First-principles data

Task: estimate the vdW-DF result for a (001) slab of PdSrSi (space group P213) (6.5 Å film).
Answer: density of states within about 0.2 eV of the Fermi level 0.509 states/eV per atom